{"formula": "LaMoN3", "sg": "R3c, #161", "xc": "DFT (r2SCAN)", "D_calc [g cm⁻³]": 7.00, "ΔE vs. competing phases [meV/atom]": -7, "cohesive energy per atom [eV/atom]": 5.88}
{"formula": "BaAg2Bi2", "sg": "P2_1/m, #11", "xc": "r²SCAN+rVV10", "solar absorptance of a flat surface [%]": 50, "plasmonic quality factor −ε1/ε2 at 350 nm": 0.20, "second-largest principal plasma energy ħω_p as a fraction of the largest": 0.99}
{"formula": "NaPd3O4", "sg": "Pm-3n, #223", "xc": "r²SCAN, from the Fermi surface", "direction-averaged plasma frequency [eV]": 2.96}
{"formula": "Li5TiN3", "sg": "Imm2", "case": "temperature: 300", "xc": "Boltzmann equation in r²SCAN", "directionally averaged lattice contribution to the thermal conductivity at room temperature (DFT, r2SCAN) [W/(m K)]": 8.3, "r2SCAN BTE phonon thermal conductivity κph in the direction of poorest heat conduction at room temperature [W/(m K)]": 6.98, "max-to-min anisotropy ratio of the phonon thermal conductivity at room temperature from r²SCAN BTE calculations": 1.33, "mean relative phonon linewidth at room temperature (BTE, r2SCAN) [%]": 3.2, "coherence fraction κC/(κP + κC) at room temperature from r2SCAN BTE calculations [%]": 9}
{"formula": "K2W4O13", "sg": "C2, #5", "xc": "DFT (r2SCAN)", "total (electronic + ionic) dielectric constant": 12.5}
{"formula": "Zr2B2C", "sg": "R-3m, #166", "case": "compare: mixture", "xc": "BEEF-vdW", "BEEF-vdW formation energy [eV/atom]": -0.922, "standard deviation σ_BEEF of the formation energy E_f [eV/atom]": 0.122, "spread of ΔE = E − E(competing-phase mixture) [meV/atom]": 17, "share of ensemble functionals that energetically favor it over the mixture of competing phases [%]": 3}
{"formula": "NaAlSi2O6", "sg": "P4_32_12, #96", "xc": "DFT (r2SCAN)", "high-frequency dielectric constant": 2.31, "wavenumber of the softest optical phonon [1/cm]": 35, "ω_max(Γ) with LO–TO splitting [1/cm]": 1168, "width of the negative-permittivity region between 770 and 1250 cm⁻¹ [1/cm]": 98}
{"formula": "FeAs2", "sg": "Pnnm, #58", "case": "temperature: 300", "xc": "Boltzmann equation in PET-OMAD (on a structure that the potential relaxed and DFT didn't)", "κ-weighted median phonon MFP (MLIP, BTE, 300 K) [nm]": 45.3}
{"formula": "YPt2B2C", "sg": "I4/mmm", "xc": "DFT (r2SCAN)", "slope of wavenumber versus pressure for the highest mode at the Brillouin zone centre [cm⁻¹ per GPa]": 6.76, "Grüneisen parameter γ of the highest Γ-point mode": 1.08, "Raman pressure coefficient ∂ω/∂p (highest-frequency Raman line) [cm⁻¹ per GPa]": 5.00, "lowest mode Grüneisen parameter among Γ-point phonons above 50 cm⁻¹": 0.81, "bulk modulus from hydrostatic compression [GPa]": 217}
{"formula": "NaAlSi", "sg": "P4/nmm, #129", "xc": "r²SCAN+rVV10, for the best-conducting or the mean polarisation", "lowest plasmon energy for the electric field along the most conductive direction or averaged over directions [eV]": 13.77}
{"formula": "Li2YbIn", "sg": "Fm-3m, #225", "xc": "DFT (PBE)", "net magnetization [Bohr magnetons per atom]": 0.00}
{"formula": "NaTlTe2", "sg": "R-3m, #166", "xc": "r²SCAN+rVV10", "net magnetization [Bohr magnetons per atom]": 0.00}